Calculated properties

gaseous [In(CF3)3]2 by PBE0-D3(BJ) → permanent dipole moment 0.66 D, HOMO level -8.92 eV, computed frontier orbital energy gap 6.58 eV, E_ZPE 209.4 kJ mol⁻¹, absolute entropy at 298 K (standard state) 846 J/(mol K), harmonic frequency of the strongest IR band 1163 cm^-1
gaseous As(NH2)⁻, doublet, anion of: amidoarsenic by ωB97X-D3(BJ) → zero-point vibrational energy (ZPVE) 0.667 eV
Y in place of Hf paired with a vacancy of O at the 180° domain wall on (100) in polar orthorhombic (Pca21) HfO2, with the tetragonal pattern kept and the polar layers in register, charge +1, defect at (0, 0, 0) and (0.25, -0.25, 0.25) of the non-polar parent's cell, 3-fold O site, one defect per 51 Å² of wall by HSE06 on r2SCAN+rVV10 geometries (remark: not checked against measurements; the defect changes its form as the wall passes; a layer can be half reversed, so the wall's places are only nominal; the wall slides freely from some places; the fixed cell favours places midway through a step; the wall is held partway through a step, so it depends on the defects' spacing; uncorrected for its images' field, which can attract the wall) → defect–domain-wall binding energy (positive = attractive) 0.414 eV
Ge–Si oxidation by H2O2(aq) in SiGe modeled as the GeH2(SiH3)-SiH3 cluster, 3 further explicit waters, etchant at 1 mol/L, an alternative to the lowest path found, one-step oxidation by PBE0-D3(BJ)/SMD//B3LYP-D4 (remark: this method missed its lab check; ωB97M-V's barriers for Ge and SiGe are far above those from measured etch rates) → maximum Gibbs energy rise from the reactants or any minimum to a later transition state at 25 °C 121.2 kJ mol⁻¹
hydrogenated amorphous silicon (a-Si:H) containing 10% hydrogen (H12Si108 supercell), reaction Si-H + H2O → Si-OH + H2 of one molecule with one Si-H bond, at one 1.5 Å bond picked for a low product, with the attacked Si bonded to 1 H and 3 Si, and the leaving H to 1 Si, before the molecule comes by r2SCAN+rVV10 (remark: a learned potential made the glass) → net atomic charge on the attacked Si (Bader) 0.71 e, net atomic charge of the leaving H from Bader analysis -0.63 e
Re at the Σ7 (21-30)[0001] symmetric tilt grain boundary in hcp Ru, one solute atom per 0.61 nm² by r2SCAN meta-GGA (remark: this method missed its lab check) → ΔE_seg for the most stable segregation site, bulk Ru substitutional reference (negative = attractive) -0.15 eV
coherent epitaxial Nb layer on clean TiC(100) by DFT (PBEsol) (remark: the same calculation in r2SCAN+rVV10 missed its lab check on wetting) → energy per atom to add ML 1, referenced to strain-free bulk metal (negative if wetting) 0.55 eV, film growth energy per atom for monolayer 2, referenced to the relaxed bulk metal 0.29 eV, film growth energy per atom for monolayer 3, referenced to the relaxed bulk metal 0.11 eV, areal energy cost of depositing the first monolayer from the bulk metal (negative if favorable) 0.95 J/m²
amorphous 1:1:2 indium-gallium-zinc oxide, O atom (neighbours Zn at 1.98 Å (which has 4 O), In at 2.12 Å (4 O), In at 2.12 Å (6 O), In at 2.35 Å (5 O); 3.92 Å from the defect) at interstitial H (charge -1; as H on metal; nearest metals In at 1.8 Å, In at 1.9 Å, Zn at 2.2 Å, Zn at 2.9 Å and Zn at 3.2 Å) by HSE06 ΔSCF on r2SCAN geometries (remark: not checked against measurements; a learned potential made the glass; usually not the lowest form at this charge; includes a lasting rearrangement of the glass; without the cell's charged background, about 0.2 eV higher per unit of positive charge) → O 1s core-level binding energy shift relative to the O average in the defect-free film -0.13 eV